Ga4PAs3 in Cm by PET-MAD-S 1.6 (machine-learned potential) -> formation energy per atom -0.46 eV/atom
SrScC4 in C2/m by DFT-r2SCAN (remark: doubtful: it includes the strain energy of another functional's geometry) -> formation energy per atom -0.22 eV/atom